Calculated properties

| formula | symmetry | case | method | component of the lattice thermal conductivity tensor along c at 300 K (DFT-HSE06, BTE) [W/(m K)] | experimental value |
|---|---|---|---|---|---|
| CsRbBi2 | P21 | temperature: 300 | HSE06 | 0.14 | - |
| β-indium(II) selenide | - | temperature: 300 | HSE06+D3 | 2.11 | InSe (γ, R3m): thermal conductivity 1.74 W/(m K) (along c) |